cubic TaC (Fm3̄m, no. 225), vacancy-mediated silver diffusion, replacing tantalum, with a tantalum-site vacancy as its partner / optB86b-vdW on r²SCAN geometries (remark: the same calculation in r2SCAN missed its lab check) / activation energy for diffusion with a frozen-in vacancy concentration 4.61 eV
amorphous multicomponent oxide with In, Ga and Zn cations in a mole ratio of 2:1:2, Ga atom (bonded to 5 O; 2.29 Å from the defect) at interstitial H (charge +1; as a hydroxyl; nearest metals Ga at 2.3 Å, Zn at 2.4 Å, Ga at 2.5 Å, Ga at 2.9 Å and In at 3.3 Å) / LAK on r²SCAN geometries (remark: such values missed their lab check; a learned potential made the glass; includes a lasting rearrangement of the glass) / gallium-71 quadrupolar coupling C_Q -10.2 MHz
rutile TiO2 (P42/mnm), Pb on Ti's site, with the pure elements as reservoirs / HSE06 hybrid DFT (remark: a hybrid suits this metal reservoir poorly; not checked against measurements) / defect formation energy with EF halfway between the VBM and CBM 7.91 eV / energetically most favorable charge state, Fermi level halfway between VBM and CBM 0.00 e / formation energy (charge 0, Fermi level at VBM) 7.91 eV / formation energy (charge -2, Fermi level at VBM) 13.33 eV
amorphous In-Ga-Zn oxide (In:Ga:Zn = 3:1:1), O atom (bonded to 3 In; 2.67 Å from the defect) at interstitial H (charge +1; as a hydroxyl; nearest metals In at 2.6 Å, In at 2.6 Å, In at 2.8 Å, In at 2.9 Å and In at 3.1 Å) / HSE06 on r²SCAN geometries (remark: such values missed their lab check; a learned potential made the glass) / ¹⁷O quadrupolar coupling constant C_Q 5.18 MHz
bare Ru(0001), MoF6 adsorbed, 1.01 nm² cell / optB88-vdW//r²SCAN+rVV10 (remark: not checked against measurements) / energy of molecular adsorption, with negative values meaning bound -1.60 eV
SiH₂ on an initially clean (111) surface of CoSi₂, topmost layers Si-Co-Si, intact molecule, surface coverage 0.91 nm^-2 / vdW-DF2 (remark: not checked against measurements) / adsorption energy, negative when adsorption is favourable -2.60 eV
gas-phase reaction TiCl4 + SiH4 → TiHCl3 + SiH3Cl / r²SCAN-D4//PBE0-D3(BJ) (remark: not checked against measurements) / enthalpy of activation at 298 K (one step, relative to separated reactants) 122.0 kJ mol⁻¹
EtCp* + O* → cyclo[C(CHCH₃)CHCHCHCH]* + OH* on Ir(211) / rev-vdW-DF2 (remark: this method missed its lab check) / E_act vs. separately adsorbed reactants 1.64 eV
Rh (Fm-3m), randomly placed interstitial C atoms, 12.0 per 100 lattice sites / GGA-PBEsol / crystallographic density Dx 12.0 g/cm3 / volume change relative to the perfect crystal with the same number of lattice sites (uncertainty at least 0.5 percentage points) 7.2 %
a-InGaZnO₄ cooled at a rate of 270 × 10¹² K/s, O atom (bonded to 2 In and 2 Zn; 4.00 Å from the defect) at an O vacancy holding one H (charge -1; as H on metal; the missing O was bonded to 2 In, 1 Ga and 1 Zn; nearest metals In at 1.9 Å, Ga at 1.9 Å, Zn at 2.0 Å, In at 2.7 Å and Ga at 3.6 Å) / LAK on r²SCAN geometries (remark: such values missed their lab check; a learned potential made the glass; it may ionize in a larger cell; metals trap two of the electrons, and in HSE06 such forms are almost never as stable as charge +1) / ¹⁷O quadrupolar coupling constant C_Q -3.27 MHz
amorphous phase of HfO₂, one Ne atom, at the migration bottleneck of one glass model, centred 1.56 Å from the nearest atom before gas insertion, tightest contact 2.21 Å from guest Ne to host O / rev-vdW-DF2 on r²SCAN+rVV10 geometries (remark: not checked against measurements; a learned potential made the glass; bonds of the glass change; the gas only turns or shifts at the saddle) / Ea for permeation (highest transition state on the easiest route through the glass vs. the free gas) 2.76 eV
polar orthorhombic (Pca21) ZrO₂ with Sr on 6.25% of the cation sites and compensating vacancies on 3.12% of the O sites, biaxially strained (0%) (001) film, one Zr₃₀Sr₂O₆₂ special quasi-random supercell, monodomain state, direction 1 the long axis and direction 3 the polar axis, with P measured from fluorite / r2SCAN meta-GGA (remark: not checked against measurements) / substrate-clamped piezoelectric constant d33,f in the out-of-plane direction -4.10 pm/V
tetragonal Ti₂N (P4₂/mnm, no. 136), vacancy-mediated tin diffusion, replacing titanium, with a titanium-site vacancy as its partner / PBEsol on r²SCAN geometries (remark: not checked against measurements; the host rearranges differently round the pair and the lone vacancy) / Eb(solute–vacancy), with Eb > 0 for attraction 1.60 eV
regular Al-Sn bond near the interface of amorphous Al2O3 on SnO(001), 0.7 Å into the SnO from interface 1, total charge 0, reaction: Al-Sn + H2 → Al-H + H-Sn / HISS (remark: one path at one site in one model; the reactants have a lower arrangement; not checked against measurements) / ETS − EIS 2.67 eV / EFS − EIS 2.26 eV
cubic Cu (Fm3̄m, no. 225), Ru solute atom at the (100) surface, unreconstructed vicinal (9 1̄ 1) surface, steps along [011], terrace width 11.4 Å, one Ru per 7.6 Å of step length, Ru adatom at a terrace site / r²SCAN+rVV10 on rescaled PBEsol geometries (remark: relaxed with another moment than this method's) / μ(Ru) 2.1 μB
wurtzite GaN alloyed with Sc at 50% of cation sites, with Sc filling contiguous (0001) planes in turn, Ga₂₄Sc₂₄N₄₈ periodic cell, no epitaxial constraint, relaxed lattice / r2SCAN meta-GGA (remark: not checked against measurements) / static dielectric tensor component ε11 = ε22 at constant strain (3 ∥ c) 11.50 / ε∥(0) for E ∥ c at fixed strain 12.47